HfTiNb2Ge2 (Fmm2) | r2SCAN | volume 17.6 Å³ per atom
wolframite-type InVO4, (001) surface plane, 7.4 Å slab | N12 (remark: doubtful: it includes the strain energy of another functional's geometry) | surface energy 0.94 J/m²
Cs2TiF4Cl2 (C2/m), bromine-for-chlorine substitution (Br_Cl), substituted fraction x = 1/8 | HSE06 | theoretical widest gap near the Fermi level 4.447 eV | theoretical gap between filled and empty levels 4.447 eV
LiCaGaN2 (P21/c), (010) surface plane, 10.3 Å slab | PBEsol | ionization potential 3.97 eV
full-Heusler MnCo2Si, cadmium-for-manganese substitution (Cd_Mn), 25% Cd substitution | r2SCAN | density of states within about 0.4 eV of the Fermi level 0.465 states/eV per atom | spin polarisation near the Fermi level 27.38 % | net spin moment of the cell 15.11 μB | largest spin moment on one atom 3.050 μB
Ta3WS7Se (Cm) | rVV10 | density of states within about 0.4 eV of the Fermi level 0.526 states/eV per atom
Sc2Mn3Zn2Cd2 (Fmm2) | HSE06 | theoretical band gap 0.00 eV
Cd4Hg2SeSTe4 (C222) | Stillinger-Weber (force field) | transverse speed of sound in a polycrystal 1.797 km/s | elastic Debye temperature 190.0 K
MgLaCu (P-62m), (10-10) surface plane, 19.8 Å slab | LDA | density of states within about 0.2 eV of the Fermi level 1.024 states/eV per atom
ZnSiO3 (Pnc2), (010) surface, 7.2 Å film | SevenNet-l3i5+D3(BJ) (machine-learned potential) | surface energy 0.90 J/m²
FePd2O6 (P-31m) | r2SCAN (remark: doubtful: it includes the strain energy of another functional's geometry) | formation energy -0.66 eV per atom
Mg3BN3 (P4/mmm), antimony-for-boron substitution (Sb_B), substituted fraction x = 1/8 | LDA (remark: doubtful: the moment doesn't fit the electron count, so bands are partly filled on this k-mesh) | theoretical widest gap near the Fermi level 0.707 eV | theoretical gap between filled and empty levels 0.000 eV
Li2ZrO3 (Cmmm), (100) surface plane, 8.4 Å slab | HSE06 | ionization potential 6.68 eV
FeIn3 (P42/mnm) | r2SCAN | onset of strong absorption (10 per μm) 0.743 eV | reflectance at 589 nm 51.05 % | refractive index at 589 nm 5.251 | refractive index at 193 nm 0.621 | extinction coefficient at 193 nm 2.365
Mn3CoSi4 (R3) | r2SCAN | density of states within about 0.4 eV of the Fermi level 0.482 states/eV per atom | spin polarisation near the Fermi level -48.79 % | largest spin moment on one atom 2.171 μB
Ca6Ti11SbO24 (Cm) | r²SCAN+D3(BJ)-ATM | density of states within about 0.4 eV of the Fermi level 0.382 states/eV per atom
Lu2TiO5 (P21/m), neutral O vacancy (next to 2 Lu and 2 Ti), 32-atom cell | DSH | theoretical widest gap near the Fermi level 3.704 eV | theoretical gap between filled and empty levels 2.406 eV
TiSnSi2O8 (Pmmm) | PBEsol | transverse speed of sound in a polycrystal 4.983 km/s | elastic Debye temperature 775.1 K
InAl5P5Sb (Cm), sulfur-for-phosphorus substitution (S_P) (site 2 of 5), substituted fraction x = 1/15 | r2SCAN | lattice constant a 13.28 Å | lattice constant b 3.997 Å | lattice constant c 11.26 Å | mean distance from the doped site to its 4 nearest neighbours 2.503 Å | change in volume per atom -0.485 %
Zr3VTe8 (R-3m), sheet, 1 layer | LDA | net magnetic moment 0.13 μB per atom
Ir7Rh (Fm-3m), neutral iridium-site vacancy (V_Ir) (next to 12 Ir), 32-atom supercell, Rh-rich conditions | mBEEF (remark: doubtful: it includes the strain energy of another functional's geometry) | formation energy 2.29 eV
YRh2Zn4 (P42/mnm) | PBEsol | density of states within about 0.4 eV of the Fermi level 0.436 states/eV per atom
BaSc2As2 (I4/mmm), (101) surface plane, 12.5 Å slab | SCAN+rVV10 | density of states within about 0.2 eV of the Fermi level 1.046 states/eV per atom
Mg4Zn4TeSSe6 (Cm) | vdW-DF2 (remark: doubtful: it includes the strain energy of another functional's geometry) | energy of mixing from Mg2Zn2SSe3 and Mg2Zn2TeSe3 in the R3m structure 0.172 meV/atom